trigonal LaPbSbO6 in P312, no. 149, -1% biaxial strain in the (11-20) plane | DFT-PBEsol | energy relative to the unstrained cell: 1.485 meV/atom | mean in-plane stress, positive in tension: -1.616 GPa
tetragonal B2NP in P-4m2, no. 115, +3% biaxial strain in the (110) plane | mBEEF | energy relative to the unstrained cell: 25.27 meV/atom | mean in-plane stress, positive in tension: 15.62 GPa
tetragonal AlB4N5 in I-4m2, no. 119, -1% uniaxial strain along [110] | DFT-PBEsol | energy relative to the unstrained cell: 1.111 meV/atom | uniaxial stress, positive in tension: -5.044 GPa
rhombohedral Zn2Ga2O5 in R3m, no. 160, +3% biaxial strain in the (10-10) plane | DFT-PBEsol | energy relative to the unstrained cell: 13.36 meV/atom | mean in-plane stress, positive in tension: 6.490 GPa
rock-salt PbSe in Fm-3m, -3.6% uniaxial strain along [111], other dimensions held | DFT-PBEsol | energy relative to the unstrained cell: 9.182 meV/atom | uniaxial stress, positive in tension: -2.873 GPa
tetragonal B2PAs in P-4m2, no. 115, +3% shear strain between [100] and [001] | DFT-r2SCAN | energy relative to the unstrained cell: 6.218 meV/atom | shear stress: 5.257 GPa
LaCu2Ga3 in P6/mmm, -1.6% biaxial strain in the (10-10) plane | AM05 (remark: doubtful) | energy relative to the unstrained cell: 5.852 meV/atom
tetragonal CsCuC2 in P4_2/mmc, no. 131, -0.75% uniaxial strain along [110] | DFT-PBEsol | energy relative to the unstrained cell: 0.020 meV/atom | uniaxial stress, positive in tension: -0.030 GPa
zinc blende beryllium selenide in F-43m, no. 216, +1.6% biaxial strain in the (110) plane, other dimensions held | GFN1-xTB (tight binding) | energy relative to the unstrained cell: 6.010 meV/atom | mean in-plane stress, positive in tension: 3.415 GPa
CuAl2-type Ta2Ni in I4/mcm, no. 140, +1% biaxial strain in the (100) plane | SevenNet-l3i5 (machine-learned potential) | energy relative to the unstrained cell: 1.816 meV/atom | mean in-plane stress, positive in tension: 1.815 GPa
tetragonal Li2MgGeTe4 in I-4, no. 82, -1% biaxial strain in the (001) plane | DFT-r2SCAN | energy relative to the unstrained cell: 0.495 meV/atom | mean in-plane stress, positive in tension: -0.257 GPa
orthorhombic TiGaSi in Cmcm, no. 63, +1.6% uniaxial strain along [010], other dimensions held | CHGNet 0.3.0 (machine-learned potential) | energy relative to the unstrained cell: 1.253 meV/atom | uniaxial stress, positive in tension: 1.506 GPa